First-principles data

Calculations on a La dopant on a Si site in sinoite (Si2ON2) with G0W0@r2SCAN + r2SCAN relaxation energies (remark: the carriers may be the host's own; less sure for a partly filled d or f shell; a charge may not be stable; the host's gap may be too narrow; not converged with the cell's size; not checked against measurements) yield a transition level ε(-1/-2) measured from the VBM of 7.01 eV.
Calculations on the gas-phase reaction e + SnCl2(C2H4) → SnCl(C2H4) + Cl⁺ + 2e with r2SCAN-D4//ωB97X-D3(BJ) (remark: not checked against measurements) yield a thermodynamic threshold (T = 0 K) of 16.66 eV.
Calculations on the gas-phase reaction TiBr4 + H2S → TiBr3(SH) + HBr with transition-state theory on PBE0-D3(BJ) (remark: not checked against measurements; the barrier from the reactants' complex may be much higher) yield a log10 of the pseudo-first-order rate constant in s⁻¹ at 100 Pa of co-reactant and 200 °C of -4.8, a log10 of the pseudo-first-order rate constant in s⁻¹ at 100 Pa of co-reactant and 300 °C of -3.4 and a log10 of the pseudo-first-order rate constant in s⁻¹ at 100 Pa of co-reactant and 400 °C of -2.3.
Calculations on an isolated V⁰–Ni⁰ atom pair (b = 0 trajectory on the lowest electronic state found, as a function of relative translational energy) with scalar-relativistic PBE0 (remark: not checked against measurements) yield a distance of closest approach r_0 at E = 1000 eV of 0.513 Å and a distance of closest approach r_0 at E = 3000 eV of 0.3542 Å.
With HSE06 on r2SCAN geometries, we obtain for an In atom (bonded to 6 O; 3.85 Å from the defect) at an O vacancy holding two H (charge 0; as two H on metals; the missing O was bonded to 4 In; nearest metals In at 2.0 Å, In at 2.1 Å, In at 2.9 Å, In at 3.2 Å and In at 3.6 Å) in amorphous In2O3 (remark: such values missed their lab check, which had only other elements; a learned potential made the glass; the structure isn't a minimum in HSE06; the sign means little, as η is near 1) an indium-115 quadrupolar coupling C_Q of -148 MHz.
With DFT (r2SCAN), we obtain for Si substituting for Ru at the metastable form of the coincidence interface of RuAl(110) with O-terminated α-quartz SiO2(0001) (solute on the most open Ru site, one per 1.26 nm², 10:6 cell match, 0° rotation, SiO2 strain 1.1% and -1%) (remark: not checked against measurements; an idealized interface, with no sites tried inside the SiO2; the partner has distorted; the clean interface may be only metastable; may not be fully relaxed; the host has moments that may be an artifact; the interface was relaxed in a higher electronic state) an energy change on moving the solute from a substitutional site in bulk RuAl to the segregation site of -2.96 eV.
Calculations on one CH4 molecule in amorphous Si42C10O64 cell representing H-free SiOC with 9 at.% C (site of lowest insertion energy in one supercell, nearest atom of the unperturbed glass 3.49 Å from its center, tightest contact H–O 2.76 Å) with PBE0-D3(BJ) on r2SCAN+rVV10 geometries (remark: not checked against measurements; the glass is a bond-switching model) yield an insertion energy (from the gas phase, negative when bound) of -0.39 eV.
With PBEsol on rescaled r2SCAN geometries, we obtain for P bound to the Si vacancy in orthorhombic Ni1 Si1 (space group Pnma) (remark: not checked against measurements) a common logarithm of the vacancy content per matrix atom that puts half of the P in P–vacancy complexes at 100 °C of -61.6, a common logarithm of the vacancy content per matrix atom that puts half of the P in P–vacancy complexes at 400 °C of -34.3 and a common logarithm of the vacancy content per matrix atom that puts half of the P in P–vacancy complexes at 800 °C of -21.7.